Calculations on orthorhombic copper manganese vanadium oxide (CuMnVO4) [Cmcm] (gap: HSE06, wavelength: 589, thickness: 500) with r²SCAN+U with independent particles and HSE06's gap, at long wavelengths yield a long-wavelength refractive index (IPA) of 2.41 and a static birefringence Δn (IPA) of 0.414.
Calculations on tetragonal gallium tin telluride (Ga2SnTe) [I-42d] (gap: HSE06, wavelength: 193, thickness: 500) with r²SCAN+rVV10 with independent particles and HSE06's gap, at long wavelengths yield a long-wavelength refractive index (IPA) of 3.82 and a static birefringence Δn (IPA) of 0.071.
With r²SCAN+U with independent particles and r²SCAN+U's gap, at long wavelengths, we obtain for trigonal potassium vanadium oxide (K3V3O8) [P-3m1] (gap: own, wavelength: 589, thickness: 500) a long-wavelength refractive index (IPA) of 2.116 and a static birefringence Δn (IPA) of 0.010.
With r²SCAN+U with independent particles and HSE06's gap, at long wavelengths, we obtain for trigonal titanium vanadium oxide (Ti2V4O9) [P-3c1] (gap: HSE06, wavelength: 540, thickness: 500) a long-wavelength refractive index (IPA) of 2.83 and a static birefringence Δn (IPA) of 0.529.
Calculations on trigonal GaGeO3 [P-31m] (gap: HSE06, wavelength: 220, thickness: 500) with r²SCAN with independent particles and HSE06's gap, at long wavelengths yield a long-wavelength refractive index (IPA) of 1.87 and a static birefringence Δn (IPA) of 0.045.
With r²SCAN with independent particles and HSE06's gap, at long wavelengths, we obtain for Ba3CaNb2O9 [P-3m1] (gap: HSE06, wavelength: 589, thickness: 500) a long-wavelength refractive index (IPA) of 2.07 and a static birefringence Δn (IPA) of 0.027.
With r²SCAN with independent particles and HSE06's gap, at long wavelengths, we obtain for tetragonal potassium aluminum telluride (KAlTe2) [I4/mcm] (gap: HSE06, wavelength: 589, thickness: 500) a long-wavelength refractive index (IPA) of 2.33 and a static birefringence Δn (IPA) of 0.193.
With r²SCAN with independent particles and G0W0's gap, at long wavelengths, we obtain for Sc2HfO5 [Cmcm] (gap: G0W0, wavelength: 355, thickness: 500) a long-wavelength refractive index (IPA) of 1.86 and a static birefringence Δn (IPA) of 0.031.
With r²SCAN with independent particles and HSE06's gap, at long wavelengths, we obtain for Ba2ZnGe2O7 [P-421m] (gap: HSE06, wavelength: 589, thickness: 500) a long-wavelength refractive index (IPA) of 1.74 and a static birefringence Δn (IPA) of 0.028. Experimentally, Ba2ZnGe2O7 (P-421m) has a refractive index of 1.764 (at 589 nm, greatest principal value).
With r²SCAN with independent particles and r²SCAN+rVV10's gap, at long wavelengths, we obtain for orthorhombic dicalcium germanide (gap: own, wavelength: 589, thickness: 500) a long-wavelength refractive index (IPA) of 3.67 and a static birefringence Δn (IPA) of 0.128.
Calculations on rhombohedral Ba3SeO6 [R-3] (gap: HSE06, wavelength: 198, thickness: 500) with r²SCAN with independent particles and HSE06's gap, at long wavelengths yield a long-wavelength refractive index (IPA) of 1.93 and a static birefringence Δn (IPA) of 0.012.
With r²SCAN with independent particles and G0W0's gap, at long wavelengths, we obtain for wurtzite zinc(II) sulfide (gap: G0W0, wavelength: 589, thickness: 500) a long-wavelength refractive index (IPA) of 2.24 and a static birefringence Δn (IPA) of 0.015. Experimentally, ZnS (F-43m) has a refractive index of 2.26 (infrared ATR material). Experimentally, ZnS (wurtzite, P63mc) has a size of the birefringence of 0.02.
Calculations on pyrochlore scandium digermanate (gap: own, wavelength: 193, thickness: 500) with r²SCAN with independent particles and r²SCAN0's gap, at long wavelengths yield a long-wavelength refractive index (IPA) of 1.916 and a static birefringence Δn (IPA) of 0.000. Experimentally, Sc2Ge2O7 (C2/m) has a refractive index of 1.847.
Calculations on Ag2HgGeTeS3 [P1] (gap: own, wavelength: 2000, thickness: 500) with r²SCAN with independent particles and r²SCANh's gap, at long wavelengths yield a long-wavelength refractive index (IPA) of 2.80 and a static birefringence Δn (IPA) of 0.175.
Calculations on ν-dysprosium orthoborate [P-1] (gap: HSE06, wavelength: 589, thickness: 500) with r²SCAN with independent particles and HSE06's gap, at long wavelengths yield a long-wavelength refractive index (IPA) of 1.799 and a static birefringence Δn (IPA) of 0.098.
With r²SCAN+rVV10 with independent particles and r²SCAN+rVV10's gap, at long wavelengths, we obtain for In2Te5 [C2/m] (gap: own, wavelength: 589, thickness: 500) a long-wavelength refractive index (IPA) of 3.736 and a static birefringence Δn (IPA) of 0.954.